| crystal | space group | method | optical refractive index | birefringence magnitude |
|---|---|---|---|---|
| rubidium lutetium double phosphate (Rb<sub>3</sub>Lu(PO<sub>4</sub>)<sub>2</sub>) | P-3m1 | r2SCAN, of the electrons alone, at long wavelengths | 1.633 | 0.034 |
| Br3 Ge1 Na1 | R3c | PBEsol, of the electrons alone, at long wavelengths | 2.235 | 0.038 |
| B2 K1 Na1 O4 | C2 | r2SCAN, of the electrons alone, at long wavelengths | 1.531 | 0.101 |
| Ruddlesden-Popper barium orthoplumbate | I4/mmm | r2SCAN, of the electrons alone, at long wavelengths | 2.152 | 0.025 |
| Li2 Na1 Sb1 | R3m | r2SCAN, of the electrons alone, at long wavelengths | 2.863 | 0.028 |
| RbLiWO4 | P63 | r2SCAN, of the electrons alone, at long wavelengths | 1.580 | 0.000 |
| sodium hexafluoroarsenate(V) (NaAsF<sub>6</sub>) | I4/m | r2SCAN, of the electrons alone, at long wavelengths | 1.318 | 0.002 |
| Bi1 O6 Sc1 Sr2 | R-3 | r2SCAN, of the electrons alone, at long wavelengths | 2.095 | 0.023 |